Calculated properties

formula  symmetry  system  method  frequency below which heat is carried (50%) [cm-1]  frequency below which heat is carried (90%) [cm-1]
Cd4Al6O12Te  I-43m  at 600 K  r²SCAN  35  245
Al$_{6}$C$_{3}$N$_{2}$  R$\bar{3}$m  temp. 300 K  r²SCAN  161  357
CoFeF$_{4}$  P2$_{1}$/c  temp. 300 K  r2SCAN+U  82  200
orthorhombic inverse perovskite Ca$_{3}$GeO  Pnma  temp. 600 K  r²SCAN  103  305
dimagnesium tricarbide  C2/m  temp. 600 K  r²SCAN  138  318
Mg$_{3}$MoN$_{3}$  Cmcm  temp. 300 K  r²SCAN  72  207
BaPr$_{2}$CoS$_{5}$  I4/mcm  temp. 300 K  r²SCAN  41  135
theta-aluminium oxide  -  temp. 300 K  r²SCAN  145  367
InCrO$_{3}$  Pnma  temp. 600 K  r2SCAN+U  68  379
Rb2Ni3S4  Fmmm  at 600 K  r²SCAN  56  172
BaPdRhO6  P312  at 300 K  r²SCAN  70  258
PbPa2O6  P-3m1  at 300 K  r²SCAN  70  383
PbTi$_{3}$O$_{7}$  P2$_{1}$/m  temp. 300 K  r²SCAN  69  347
SrPdVO$_{5}$  P$\bar{1}$  temp. 300 K  r²SCAN  56  209
defect chalcopyrite HgAl$_{2}$Se$_{4}$  -  temp. 600 K  r²SCAN  22  83
AgSi$_{2}$BO$_{6}$  C2/c  temp. 600 K  r²SCAN  203  636